According to HSE, Sr3Al3Si2SbO14 (P321) (+1.5% biaxial strain in the (0001) plane) has a strain perpendicular to the (0001) plane of -1.122 %. At the PET-OMat-S (machine-learned potential) level, B3NP2 (P3m1) shows a bulk modulus K of 187 GPa. According to LDA, Al2CoRh (Fm-3m) has an atomic volume of 12.0 Å³ per atom. According to HSE, Co2Pd2Cu3 (Imm2) (+1% uniaxial strain along [100]) has an electronic density of states near the Fermi level (within about 0.2 eV) of 0.286 states/eV per atom, a degree of spin polarisation around E_F of -30.63 % and a largest atomic spin magnetic moment of 2.415 μB.